Simulation summary

When tetragonal Ag2MgSiS4 in I-42m is calculated with r²SCAN+rVV10, the net spin moment is 0.0 μB/atom. When Mn3FeP4 in Pm is calculated with r2SCAN, the net spin moment is 0.0 μB/atom. We ran r2SCAN on hexagonal Zr6FeBi2 in P-62m and found that its net spin moment is 0.0 μB/atom. We ran r2SCAN on Hf6ON in R-3 and found that its net spin moment is 0.0 μB/atom. We ran r²SCAN+rVV10 on orthorhombic BaLu2Te4 in Pnma and found that its net spin moment is 0.0 μB/atom. When orthorhombic K2Cu5Te5 in Cmcm is calculated with r²SCAN+rVV10, the net spin moment is 0.0 μB/atom. We ran r2SCAN on orthorhombic CaPbO3 and found that its net spin moment is 0.0 μB/atom. When BaMg2O3 in P-3m1 is calculated with r2SCAN, the net spin moment is 0.0 μB/atom. When MgV2Ga4 in I4/mmm is calculated with r2SCAN, the net spin moment is 0.0 μB/atom. We ran r2SCAN on DyPaO4 in I41/amd (remark: 4f moments left out) and found that its net spin moment is 0.0 μB/atom. When rhombohedral SnSb3 in R-3m is calculated with r2SCAN, the net spin moment is 0.0 μB/atom. When monoclinic Ti5Nb2Mo5 in C2/m is calculated with r2SCAN, the net spin moment is 0.0 μB/atom.